{"compound": "O vacancy near the SiO₂/strained-Si₀.₇₅Ge₀.₂₅(001) interface, strain set by Si", "system": "z = 5.6 Å into a-SiO₂ (z = 0 at interface 1), bonding neighbors: 2 Si", "method": "r²SCAN", "remark": "one site in one model; shallow levels aren't counted", "stable charge state for EF from EV to EC in Si₀.₇₅Ge₀.₂₅ [e]": 0.00}
{"compound": "Ge on Si's site near the interface of pseudomorphic Si0.75Ge0.25 on Si(001)", "system": "d = 3.4 Å into Si from interface 1, 4 bonded Si neighbours", "method": "TASK", "remark": "one site in one model; shallow levels aren't counted", "stable charge state for EF from EV to EC in Si₀.₇₅Ge₀.₂₅ [e]": 0.00}